{"formula": "Ru(0001) with a quarter monolayer of atomic oxygen adsorbed at hcp hollows in a (2×2) arrangement", "case": "Cl atom (bonded to Nb, and to 2 Ru of the surface) of intact adsorbed NbCl5, θ = 0.99 nm⁻²", "xc": "r2SCAN ΔSCF on r2SCAN+rVV10 geometries", "remark": "its lab check passed, but had no case like this", "core-level Cl 2p3/2 binding energy (from the Fermi level, calibrated to one measured line) [eV]": 198.72}
{"formula": "bare (111) surface of cubic bixbyite In2O3", "case": "Cl atom (bonded to Hf; one of 3 alike) of intact adsorbed HfCl4, θ = 0.56 nm⁻²", "xc": "r2SCAN ΔSCF on r2SCAN+rVV10 geometries", "remark": "its lab check passed, but had no case like this; partly dissociated, with a bond stretched by over 18%; at best metastable, as a reacted form is lower", "core-level Cl 2p3/2 binding energy (from the vacuum level of the adsorbate-free surface, calibrated to one measured line) [eV]": 203.81}
{"formula": "bare Ge(100), with buckled dimers (p(2×2))", "case": "Cl atom (bonded to Ge of the surface) of reacted SiH3Cl (split into SiH3 (on Ge) and Cl (on Ge)), coverage 0.78 per nm²", "xc": "r2SCAN ΔSCF on r2SCAN+rVV10 geometries", "remark": "its lab check passed, but had no case like this; other products may be lower", "core-level Cl 2p3/2 binding energy (from the vacuum level of the adsorbate-free surface, calibrated to one measured line) [eV]": 203.09}
{"formula": "bare Pt(111)", "case": "Cl atom (bonded to 3 Pt of the surface) of reacted HCl (split into Cl (on Pt) and H (on Pt)), coverage 0.94 per nm²", "xc": "RPBE ΔSCF on r2SCAN+rVV10 geometries", "remark": "other products may be lower", "core-level Cl 2p3/2 binding energy (from the Fermi level, calibrated to one measured line) [eV]": 198.55}
{"formula": "bare β-Ga2O3(010)", "case": "Cl atom (bonded to Hf, and to 2 Ga of the surface) of intact adsorbed HfCl4, coverage 0.73 per nm²", "xc": "r2SCAN ΔSCF on r2SCAN+rVV10 geometries", "remark": "its lab check passed, but had no case like this; the surface is metastable, as it has a lower form; at best metastable, as a reacted form is lower; a bond of the surface opens", "core-level Cl 2p3/2 binding energy (from the vacuum level of the adsorbate-free surface, calibrated to one measured line) [eV]": 205.73}
{"formula": "bare Si0.5Ge0.5(100) in the p(2×2) buckled-dimer reconstruction", "case": "Cl atom (in Cl3Ti; bonded to Ti) of reacted TiCl4 (split into Cl3Ti (on Ge and Si) and Cl (on Si)), θ = 0.82 nm⁻²", "xc": "PBEsol ΔSCF on r2SCAN+rVV10 geometries", "remark": "its lab check passed, but had no case like this; one random arrangement of the alloy; other products may be lower; less sure, as electrons probably drifted into a level that the hole pulls down", "core-level Cl 2p3/2 binding energy (from the vacuum level of the adsorbate-free surface, calibrated to one measured line) [eV]": 203.45}
{"formula": "bare, unpassivated (-111) surface of the monoclinic polymorph of ZrO2", "case": "Cl atom (bonded to Ta, and to Zr of the surface; one of 2 alike) of intact adsorbed TaCl5, θ = 0.75 nm⁻²", "xc": "r2SCAN ΔSCF on r2SCAN+rVV10 geometries", "remark": "its lab check passed, but had no case like this", "core-level Cl 2p3/2 binding energy (from the vacuum level of the adsorbate-free surface, calibrated to one measured line) [eV]": 203.86}
{"formula": "AlN(10-10) with coadsorbed NH2 and H, one on each first-layer Al and N atom, respectively", "case": "Cl atom (bonded to Mo; Cl-Mo 2.31 Å) of intact adsorbed MoO2Cl2, θ = 1.08 nm⁻²", "xc": "HSE06 ΔSCF on r2SCAN+rVV10 geometries", "remark": "its lab check passed, but had no case like this", "core-level Cl 2p3/2 binding energy (from the vacuum level of the adsorbate-free surface, calibrated to one measured line) [eV]": 202.68}